{"compound": "Li2ThAs2", "space_group": "#164", "system": "Se atom occupying an As lattice site (Se_As), 1 of 18 replaced", "method": "r2SCAN+SOC", "remark": "doubtful: it includes the strain energy of another functional's geometry", "substitution energy [eV]": -0.66}